Computed values

compound & symmetry & case & method & shear modulus of elasticity [GPa] & Young's modulus E [GPa] \\
\hline
Rb2SmSc2SbO8 & No. 2 & - & r²SCAN+rVV10 & 31.7 & 82.1 \\
Ta$_{5}$Pt$_{2}$Ge & I4/mcm & - & DFT (r2SCAN) & 63 & 173 \\
Ni2InGa2 & P-3m1 & - & DFT (r2SCAN) & 54.9 & 144 \\
Be$_{3}$BC & R$\bar{3}$m & - & DFT (r2SCAN) & 198 & 446 \\
La$_{3}$Mo$_{4}$O$_{16}$F & P$\bar{1}$ & - & r²SCAN+rVV10 & 29 & 75 \\
CsAgO2 & Cmcm & - & DFT (r2SCAN) & 11 & 30 \\
Ir$_{2}$BeGa & Fm$\bar{3}$m & without spin polarization & DFT (r2SCAN) & 119 & 310 \\
LuAu$_{2}$Al & Fm$\bar{3}$m & - & DFT (r2SCAN) & 6 & 17 \\